Computed values

## RbSbS2 (No. 2), S-site As (As_S) (site 4 of 4), 1 in 16
PBEsol results
total spin magnetic moment of the cell: 1 μB

## ScOCl (No. 59), 2D form, 2 layers
SG4 results
electron effective mass: 1.19 mₑ